First-principles data

Within HSE, Bi on Si's site next to a vacancy of Si in diamond cubic Si [Fd-3m] (charge 0, spin 1/2, about Cs symmetry, nucleus: Si with 3 Si at 2.34 to 2.35 Å, 3.85 Å from the atom with the most spin) (remark: the ground state is unsure; may be spin-contaminated; rough, as it's sensitive to the k-mesh; the isotropic part lacks core polarization) is found to have an isotropic ²⁹Si hyperfine coupling a of 241 MHz and an axial ²⁹Si hyperfine coupling b (A∥ = a + 2b) of 46.0 MHz.

Sn-site Ir (IrSn) in rutile SnO2 (overall spin moment 1 μB when the defect charge is +2, 2 μB when it is +1) was studied in DD-r2SCAN + one-dimensional multiphonon theory with HSE06 coupling (remark: depends on where the coupling is taken; such values missed their lab check badly, and real capture can be far faster), where its direct multiphonon capture cross-section at 300 K (hole capture at charge +1) equals 9.9e-20 cm².

Within r²SCAN, a Ga atom (bonded to 5 O; 3.81 Å from the defect) at interstitial H (charge -1; as a hydroxyl; nearest metals Zn at 2.4 Å, Ga at 2.4 Å, In at 2.7 Å, Zn at 2.8 Å and Zn at 2.8 Å) in amorphous 1:3:2 indium-gallium-zinc oxide (remark: such values missed their lab check; a learned potential made the glass; metals trap two of the electrons, and in HSE06 such forms are almost never as stable as charge +1; the sign means little, as η is near 1) is found to have a quadrupole coupling C_Q of ⁷¹Ga of -9.4 MHz and a field-gradient asymmetry η of 0.93.

Within ωB97M-V//r2SCAN+rVV10, the reaction H* → H(g) (desorption of a radical) at a surface C atom on C(110):H diamond (1.07 nm² supercell) (remark: not checked against measurements) is found to have a desorption energy of 4.49 eV.

A missing O atom (VO) in C-type Sc2O3 (overall spin moment 1 μB when the defect charge is +1, 0 μB when it is 0) was studied in HISS (remark: such values missed their lab check), where its relaxation energy (charge +1, from the geometry of charge 0) equals 0.95 eV, its Huang Rhys factor (charge +1, from the geometry of charge 0) equals 17, its effective phonon energy (charge +1, along the +1/0 configuration coordinate) equals 50 meV, its relaxation energy (charge 0, from the geometry of charge +1) equals 0.91 eV, its Huang Rhys factor (charge 0, from the geometry of charge +1) equals 16 and its effective phonon energy (charge 0, along the +1/0 configuration coordinate) equals 49 meV.

Within r2SCAN+rVV10, the reaction O-H* + MgCp2 → O-Mg(C5H5)* + CpH (first ligand exchange) on hydroxylated monoclinic HfO2(-111), with 2.3 terminal OH and 2.3 bridging OH per nm² (cell area 1.31 nm²) (remark: other bonds change too) is found to have a zero-point correction to the transition-state energy (relative to the separated reactants) of -0.12 eV and a zero-point correction to the reaction energy (from the separated reactants to the separated products) of -0.01 eV.

Within optB88-vdW//rev-vdW-DF2, the OC(O)CHC(O)O + O → OC(O)CC(O)O + OH reaction with all species adsorbed on Pt(111) (remark: the same calculation in rev-vdW-DF2 missed its lab check) is found to have an activation barrier from the separately adsorbed reactants of 1.58 eV.

CoCl2(ads) on (Al,Co)-terminated CoAl(110) with CH3(ads) already present at 6.6 nm⁻² (supercell area of 0.91 nm²) was studied in RPBE//rev-vdW-DF2 (remark: the same calculation in rev-vdW-DF2 missed its lab check on clean surfaces; the layer rearranges into a higher form than its reference, and a lower one may exist; it may split as it lands), where its change in adsorption energy from the clean surface (positive if weaker) equals 1.11 eV.

Within harmonic transition-state theory on RPBE//rev-vdW-DF2, the reaction Al(C2H5)Cl2* → Al(C2H5)Cl* + Cl* on Al/Cu-terminated θ-CuAl2(101) is found to have a log10 of the forward rate constant in s⁻¹ (200 °C) of 12.5, a log10 of the forward rate constant in s⁻¹ (300 °C) of 12.5, a log10 of the forward rate constant in s⁻¹ (400 °C) of 12.6, a log10 of the backward rate constant in s⁻¹ (300 °C, per site at unit coverages) of 12.0 and a log10 of the reaction probability per collision from the gas (300 °C) of -0.6.

W at an interstitial site (W_i) in alpha-Al2O3 (overall spin moment 2 μB when the defect charge is +2, 1 μB when it is +1) was studied in HSE (remark: such energies were too low in their lab check), where its vertical emission energy if radiative (electron capture at charge +2) equals 1.56 eV, its vertical photoionization energy (electron release from charge +1) equals 3.77 eV, its vertical emission energy if radiative (hole capture at charge +1) equals 4.34 eV and its vertical photoionization energy (hole release from charge +2) equals 6.55 eV.

Within HSE, In-site Ca (CaIn) in AlInP2 [P-4m2] (remark: not checked against measurements) is found to have a transition level above valence band (0/-1) of 0.23 eV and a transition level below conduction band (0/-1) of 2.03 eV.

Within r²SCAN, an In atom (bonded to 4 O; to 5 O without the defect; 2.52 Å from the defect) at an O vacancy holding one H (charge +1; as H on metal; the missing O was bonded to 3 In and 1 Ga; nearest metals Ga at 1.9 Å, In at 2.3 Å, In at 2.5 Å, In at 2.8 Å and In at 3.5 Å) in amorphous In-Ga-Zn oxide (In:Ga:Zn = 10:1:1) (remark: such values missed their lab check, which had only other elements; a learned potential made the glass) is found to have a quadrupole coupling C_Q of ¹¹⁵In of 249 MHz and a field-gradient asymmetry η of 0.68.

A Ga atom (bonded to 4 O at 1.75 to 1.91 Å) in amorphous Ga-Zn-O with Ga:Zn = 5:1 (sample 4, generated by quenching, no defect introduced) was studied in LAK on r2SCAN geometries (remark: such values missed their lab check; a learned potential made the glass), where its quadrupole coupling C_Q of ⁷¹Ga equals -25.8 MHz.

Within ωB97X-D3(BJ), gaseous LaH(iPr)2 (name: hydridodiisopropyllanthanum) is found to have a zero-point energy of 5.081 eV.

Within B2GP-PLYP-D3(BJ)//ωB97X-D3(BJ), the gas-phase dissociative electron attachment e⁻ + Ni(allyl)(hfac) → Ni(hfac) + allyl⁻ (hfac: hexafluoroacetylacetonato) (remark: not checked against measurements) is found to have a thermochemical threshold energy at 0 K of 1.94 eV.

Within RPBE on rescaled r2SCAN geometries, a free-standing (100) nanofilm (thickness 3.09 nm) of OsSi [Pm-3m] (21-layer slab, Si-terminated on both sides) (remark: functionals differ widely on its moments) is found to have a largest atomic magnetic moment of 0.00 μB.

the tetragonal (P42/nmc) phase of ZrO2 doped with Lu on 6.25% of cation sites, with 1.56% of the O sites vacant for charge compensation (epitaxially strained to the (001) plane of the polar phase at 0% biaxial strain, in its own lowest-energy orientation, single Zr30Lu2O63 SQS) was studied in DFT-LDA (remark: the same calculation in r2SCAN+rVV10 missed its lab check), where its energy relative to the polar Pca21 film equals 0.7 meV per formula unit.

An O atom (neighbours Ga at 1.86 Å (which has 4 O), Ga at 2.09 Å (6 O), In at 2.22 Å (5 O), In at 2.33 Å (5 O); 3.44 Å from the defect) at an O vacancy holding one H (charge -1; as H on metal; the missing O was bonded to 2 In and 2 Ga; nearest metals Ga at 1.8 Å, In at 2.4 Å, Ga at 2.5 Å, In at 3.1 Å and In at 3.3 Å) in amorphous 2:3:1 indium-gallium-zinc oxide was studied in HSE06 ΔSCF on r2SCAN geometries (remark: not checked against measurements; a learned potential made the glass; it may ionize in a larger cell; metals trap two of the electrons, and in HSE06 such forms are almost never as stable as charge +1; without the cell's charged background, about 0.2 eV higher per unit of positive charge), where its core-level O 1s binding-energy shift (relative to its element's mean in the defect-free film) equals 0.11 eV.

Within rev-vdW-DF2, Ru(dmpd)2* → Ru(CH3C(CH)CHC(CH2)CH3)(dmpd)* + H* on Ru(0001) at 7.5 NH per nm² precoverage (1.59 nm² cell, dmpd: 2,4-dimethylpentadienyl) (remark: the layer has a lower arrangement that the search missed) is found to have a net Bader charge on the adsorbate in the transition state of -0.44 e.

one adsorbed Fe atom on an Ti(0001) substrate was studied in GGA-PBEsol (remark: the program warned about an electronic state; functionals disagree on its spin), where its distance to the nearest Ti atom (at the easiest hop's saddle) equals 2.09 Å, its height above the clean surface's outermost atom (at the easiest hop's saddle) equals 1.45 Å and its magnitude of its Hirshfeld spin moment (at the easiest hop's saddle) equals 0.10 μB.

An O atom (bonded to 1 Ga and 3 Zn; 3.53 Å from the defect) at an O vacancy (charge 0; the missing O was bonded to 1 Ga and 2 Zn; nearest metals Ga at 1.5 Å, Zn at 1.5 Å, Zn at 2.1 Å, Ga at 3.2 Å and Zn at 3.4 Å) in amorphous Ga-Zn oxide (Ga:Zn = 1:2) was studied in r²SCAN (remark: not checked against measurements; a learned potential made the glass; with the core hole its sign may differ), where its initial-state O 1s binding-energy shift (relative to its element's mean in the defect-free film) equals 0.58 eV and its initial-state O 1s binding-energy shift (relative to the same atom without the defect) equals 0.10 eV.

O-site As (AsO) in monoclinic ZrO2 [P2_1/c] (oxygen site having 3 zirconium neighbours, mean distance 2.09 Å, excess of spin-up over spin-down worth 1 μB at charge +6 and 0 μB at charge +5, charge +6 relaxed to a metastable form) was studied in HSE (remark: it has rearranged away from the named sites; one charge is never the lowest (negative U); an unsure charge correction; from an extrapolated curve; such values missed their lab check), where its relaxation energy (charge +6, from the geometry of charge +5) equals 1.08 eV and its Huang Rhys factor (charge +6, from the geometry of charge +5) equals 25.

Within HSE06 (relaxed in HSE06), interstitial F in amorphous InGaZnO4 (cooled at 3 K/ps) (remark: a learned potential made the glass; not checked against measurements; a lower hop is often missed; one hop doesn't show how mobile it is) is found to have a standard deviation over sites of the lowest single-hop barrier (charge -1, F moves to another place) of 0.40 eV.

an intermediate of the gas-phase ligand exchange Sc(N(CH3)2)3 + Al(CH3)3 → Sc(N(CH3)2)2(CH3) + Al(N(CH3)2)(CH3)2 (singlet spin state, old bonds retained alongside the new) was studied in ωB97X-D3(BJ), where its Sc-N distance (bond that the reaction breaks) equals 2.18 Å, its Sc-N Mayer bond order (bond that the reaction breaks) equals 0.49, its Al-C distance (bond that the reaction breaks) equals 2.10 Å, its Al-C Mayer bond order (bond that the reaction breaks) equals 0.64, its Sc-C distance (bond that the reaction forms) equals 2.34 Å and its Sc-C Mayer bond order (bond that the reaction forms) equals 0.56.

A Nb substitutional (NbGe) in Ge (charge-state-specific ground-state geometry) was studied in HSE, where its isotropic principal value of the elastic dipole (positive if it expands the crystal) (charge -1, Fermi level at the valence band top) equals 4.8 eV.

Within LAK on r2SCAN geometries, an H atom (of a hydroxyl; nearest O at 0.996 and 1.62 Å; its O has Ga at 1.92 Å (which has 4 O), In at 2.24 Å (5 O)) at interstitial H (charge -1; as a hydroxyl; nearest metals Ga at 2.6 Å, In at 2.7 Å, Ga at 2.8 Å, Ga at 2.9 Å and Ga at 3.2 Å) in amorphous In-Ga-O with In:Ga = 1:5 (remark: such values missed their lab check, which had only other elements; a learned potential made the glass; metals trap two of the electrons, and in HSE06 such forms are almost never as stable as charge +1; includes a lasting rearrangement of the glass) is found to have a quadrupole coupling C_Q of ²H of 0.198 MHz and a field-gradient asymmetry η of 0.11.

Within PBEsol (partly with r2SCAN force constants) + T-matrix and Boltzmann transport, Zn-site Pt (PtZn) in ZnO (q = 0, 2 unpaired spins, Pt displaced off-site, Nd = 1×10²⁰ cm⁻³, averaged over directions) (remark: the same calculation in r2SCAN missed its lab check; leaves out scattering by the defect's spin or reorientation; sensitive to a small gap between the defect's levels) is found to have a lattice thermal conductivity at 300 K (free paths limited by boundaries to 20 nm) of 8.24 W/(m K), a lattice thermal conductivity at 300 K (free paths limited by boundaries to 100 nm) of 13.4 W/(m K) and a lattice thermal conductivity at 300 K (free paths limited by boundaries to 1000 nm) of 17.8 W/(m K).

A pair made of Y-site Ca and Y-site Ge (CaY–GeY) in cubic Y2O3 (charge-state-specific ground-state geometry) was studied in r²SCAN (remark: the supercell may bias an open shell's anisotropy; not checked against measurements), where its lowest principal value of the elastic dipole (positive if it expands the crystal) (charge +1, Fermi level at the valence band top) equals -8.0 eV, its middle principal value of the elastic dipole (positive if it expands the crystal) (charge +1, Fermi level at the valence band top) equals -7.0 eV and its highest principal value of the elastic dipole (positive if it expands the crystal) (charge +1, Fermi level at the valence band top) equals -3.2 eV.

Within DD-r2SCAN, Ti-site Ag (AgTi) in tetragonal TiSrO3 [I4/mcm] (overall spin moment 1 μB when the defect charge is -2, 0 μB when it is -3) (remark: depends on the cell's size; may include a distortion of the host itself; such values missed their lab check) is found to have a relaxation energy (charge -2, from the geometry of charge -3) of 1.05 eV, a Huang Rhys factor (charge -2, from the geometry of charge -3) of 40, an effective phonon energy (charge -2, along the -2/-3 configuration coordinate) of 20 meV, a relaxation energy (charge -3, from the geometry of charge -2) of 1.02 eV, a Huang Rhys factor (charge -3, from the geometry of charge -2) of 39 and an effective phonon energy (charge -3, along the -2/-3 configuration coordinate) of 20 meV.

the reaction CH3CH2C* → CH3CHC* + H* on Si/Ti-terminated C54-TiSi2(131) (axes a < b < c) was studied in RPBE//rev-vdW-DF2 (remark: not checked against measurements), where its reaction energy (each species adsorbed separately) equals 0.15 eV.

Within r2SCAN-D4//ωB97X-D3(BJ) (ωB97X-V for some structures), the gas-phase oxygen transfer MoCp(CO)(NO) + N2O → MoOCp(CO)(NO) + N2 (remark: the same calculation in ωB97M-V missed its lab check on activation energies; a far lower saddle may exist) is found to have an activation enthalpy at 298 K (from separated reactants, singlet path) of -28.7 kJ/mol.

Within ωB97M-V//ωB97X-D3(BJ), gaseous Cr(C6H6)(CO)2 (name: (benzene)dicarbonylchromium) (remark: a ground state's spin is unsure) is found to have a Cr 3d share of the orbital emptied by vertical ionization of 56 %, a C 2p share of the orbital emptied by vertical ionization of 38 %, a O 2p share of the orbital emptied by vertical ionization of 5 % and a root-mean-square radius of the orbital emptied by vertical ionization of 1.8 Å.